First-principles data

orthorhombic Ti6CCl14 (010) surface in No. 64 by r²SCAN (remark: on (010), nearest to Cl and Ti) → barrier to splitting adsorbed H2 in r2SCAN 1.60 eV, barrier to splitting gaseous H2 in r2SCAN 1.43 eV, energy of H2's fragments side by side in r2SCAN 1.25 eV, transition-state energy for splitting H2 in r2SCAN 1.43 eV
cubic BaLa3Cu4O12 in No. 204 by r²SCAN → largest atomic moment 0.42 μB, magnetisation 0.00 T, size of the spin polarisation at Fermi level 0.00 %, lead of parallel spins over the best other order -11 meV per magnetic atom
orthorhombic Sc5Ir4Ga in No. 65 by RPA on RPBE's orbitals, for r2SCAN's lowest face → surface energy by the RPA 1.95 J/m²
tetragonal BaWS4 in No. 142 by r²SCAN → shear modulus 6 GPa, Young's modulus 16 GPa
tetragonal Sr2MgO2Te in No. 123 by the study of doping limits (r2SCAN+rVV10, against HSE06's band edges) → p-type doping limit above the valence-band top -0.41 eV, n-type doping limit below the conduction-band bottom -0.97 eV
triclinic FeW4(N2)2(N3)22Br in No. 1 by HSE06 → theoretical least direct gap 0.54 eV
Ca17AuMo5ReO36 in P1, (110) surface by r²SCAN (remark: perhaps lowered by a distortion) → surface energy 0.9 J/m²
YMgCo4 in F-43m by r²SCAN → volume 14 Å³ per atom
rhombohedral Pd12Ag6Tl in No. 148, B_i by r²SCAN → binding energy of one added B atom 1.59 eV, volume that one added B atom takes up 8.6 Å³, change of the cell's net moment with one B atom added 0.00 μB
rhombohedral K4HgCdTe2 in No. 166, neutral Va_Te, Te-rich by r2SCAN+rVV10 → formation energy 3.6 eV
monoclinic BiMg2ScMo6O24 in No. 4 by r²SCAN → bulk modulus 21 GPa
monoclinic Ba3SnP3 in No. 14 by r2SCAN+rVV10 → formation energy -1.1 eV per atom